Computed values

RPBE + transition-state theory with a kT/h prefactor predicts that a Ge dangling bond with mixed back-bonding (two Si, one Ge) near SiO₂-covered relaxed Si₀.₇₅Ge₀.₂₅(001) (1.4 Å into the Si0.75Ge0.25 from interface 1, total charge 0, reaction: Ge• + HF → Ge-F + H) (remark: one path at one site in one model; the released atom ends up bonded, not free; not checked against measurements) has a log₁₀ of the forward reaction rate (s⁻¹) including zero-point energy at 125 °C of -2.5, a log₁₀ of the forward reaction rate (s⁻¹) including zero-point energy at 400 °C of 4.0, a log10 kr (s⁻¹, ZPE-corrected, T = 125 °C) of 3.8 and a log10 kr (s⁻¹, ZPE-corrected, T = 400 °C) of 7.7.